First-principles data

Formula  Space group  Case  Method  κL along a in a single 100 nm grain [W/mK]  Intragranular κ_lat along the b axis (grain size 100 nm) [W/mK]  c-axis lattice thermal conductivity of a single 100 nm grain [W/mK]
Mn2HfTe4  C2/m  at 300 K  r²SCAN+rVV10  0.94  1.7  0.85
LaSiF7  P21/c, no. 14  at T = 300 K  r2SCAN  1.4  1.5  1.6